Calculated properties

## CsSbF4 (space group C2), (100) surface, 15.1 Å film
HSE03 results
E_vac − E_VBM: 7.43 eV

## AgIn2PSe2 (space group I-4m2), (100) surface, 8.4 Å film
r2SCAN meta-GGA results
E_vac − E_VBM: 4.64 eV

## trigonal GaAl2N2P (space group P3m1), (11-20)-oriented surface, 5.0 Å film
DFT (PBEsol) results
E_vac − E_VBM: 5.14 eV

## orthorhombic Al2MnWO8 (space group Cmmm), (010)-oriented surface, 9.7 Å film
r2SCAN meta-GGA results
E_vac − E_VBM: 7.21 eV

## Cs6AlSb3 (space group P21/m), (010) surface, 6.4 Å film
r2SCAN meta-GGA results
E_vac − E_VBM: 1.71 eV

## RbBS2, (11-20)-cut slab, about 8 Å thick, with Cs for the outermost Rb
TASK results
E_vac − E_VBM: 3.89 eV

## monoclinic Ca2Nb2O7 (calcium pyroniobate) (space group C2/m), (110)-oriented surface, 10.9 Å film
vdW-DF3-opt1 results
E_vac − E_VBM: 6.79 eV

## rhombohedral BaHfAs2 (space group R-3m), (11-20)-oriented surface, 4.0 Å film
r2SCAN+SOC results
E_vac − E_VBM: 3.99 eV

## Ga5As3Sb2 (space group I-4m2), (100) surface, 6.2 Å film
DFT (PBEsol) results
E_vac − E_VBM: 4.66 eV

## trigonal Hg2Zn2SeTe3 (space group P3m1), (11-20)-oriented surface, 8.7 Å film
EV93 results
E_vac − E_VBM: 5.00 eV

## MnGa2O4 (space group C2/m), (110) surface, 5.7 Å film
DFT-LDA results
remark: not the ground state
E_vac − E_VBM: 4.74 eV

## monoclinic WMo2Se6 (space group Cm), two-dimensional structure, 1 layer
r2SCAN+D3(BJ) results
E_vac − E_VBM: 5.47 eV

## tetragonal ordered MgSe0.5Te0.5 (space group P4/mmm), (110)-oriented surface, 8.6 Å film
HSEsol results
E_vac − E_VBM: 5.75 eV

## tetragonal yttrium niobate, (101)-oriented surface, 14.0 Å film
HSE12s results
E_vac − E_VBM: 6.70 eV

## K2TiBr4I2 (space group C2/m), (001) surface, 12.5 Å film
MS0 results
E_vac − E_VBM: 6.29 eV

## monoclinic Ba5Bi2O2 (space group C2/m), (110)-oriented surface, 10.3 Å film
r2SCAN meta-GGA results
E_vac − E_VBM: 3.34 eV